Calculated properties

Mg2Zr5ScRu4 (I4/mmm) by DFT (PBEsol) -> V/N 18.1 A^3/atom